Simulation summary

Calculations on the band of the bend of OH bonded to Hf and Si (one mode per cell) at the reacting site after the step O-H* + HfCl4 → O-HfCl3* + HCl on hydroxylated α-quartz SiO2(0001) with 9.7 geminal Si–OH per nm² (1.4 nm² per periodic cell) with DFT (PBEsol) (remark: not checked against measurements; the product may have lower forms; rough, from few k-points) yield an IR band intensity per simulation cell (sum over both field directions parallel to the surface) of 89 km/mol. Calculations on the band of the antisymmetric C-H stretch of CH3 bonded to N (the higher in wavenumber of 2 such; one mode per cell) at the reacting site after the step SiMe3(NMe2) → SiMe3* + NMe2* on bare monoclinic ZrO2(-111) (1.3 nm² cell) with DFT (PBEsol) (remark: not checked against measurements; the product may have lower forms) yield an infrared band strength per cell for out-of-plane polarisation of 1.2 km/mol.